First-principles data

With DFT (r2SCAN), we obtain for MgAg₂Au₂Ga (Pmc2₁) a volume-normalised absorption cross-section of a small spherical particle in water over 400–700 nm of 17 μm²/μm³ and a volume-normalised absorption cross-section of a small spherical particle in water over 700–1350 nm of 2.1 μm²/μm³.

Calculations on BaSO₃ (Pm) with DFT (r2SCAN) yield an electron effective mass of 2.70 mₑ.

With DFT (r2SCAN), we obtain for MgAu₁₂Al₆ (R3̄) a plasma frequency of 4.64 eV, an rms Fermi velocity ⟨v_F²⟩^(1/2) of 7.28 ×10⁵ m/s, a resistivity–mean free path product (ρλ) of 17.8 ×10⁻¹⁶ Ω m², a smallest principal plasma frequency of 4.40 eV, a maximum plasma energy ħω_p of 5.09 eV and a resistivity scaling figure of merit ρλ for the best axis of 15.3 ×10⁻¹⁶ Ω m².

With DFT (r2SCAN), we obtain for Ca₄PdAu₂ (R3̄m) a perceptual lightness L* of 80, a color coordinate a* of -4, a color parameter b* of 7 and a C* of 8.

Calculations on ZrIr₆Al₅ (Cmmm) with DFT (r2SCAN) yield a mean atoms-in-molecules (AIM) charge on Zr of 1.80 e, a mean atoms-in-molecules (AIM) charge on Ir of -2.13 e and a mean atoms-in-molecules (AIM) charge on Al of 2.20 e.

With DFT (r2SCAN), we obtain for Ca₃Y₅Se₈ (R3̄m) a real relative permittivity (n² − k²) at 633 nm of -1.4 and an imaginary part of the dielectric function at 633 nm of 1.6.

Calculations on Li₂YbVF₈ (I4̄) with r2SCAN+U shifted to the HSE06 gap yield a n∞ of 1.52, an electronic contribution to the dielectric constant of 2.31, an index of refraction at 589 nm of 1.53, a static electronic birefringence of 0.027, a birefringence (λ = 589 nm) of 0.032 and an Abbe number (νd) of 52.

Calculations on Ce₂MnO₂S₂ (C2/m) with DFT (r2SCAN) yield an electron m* (∥ b) of 0.96 mₑ, an electron mass in a direction 14° away from the perpendicular to the b–c plane of 2.0 mₑ and an effective electron mass at 14° to the c direction of 2.4 mₑ.